Simulation summary

F interstitial at the (112)[1-10] symmetric tilt GB in θ-CuAl2 (area per solute atom of 0.83 nm²) was studied in DFT-r2SCAN (remark: not checked against measurements), where its segregation energy from an interstitial site in bulk CuAl2 (negative if bound) (most stable site) equals -0.37 eV.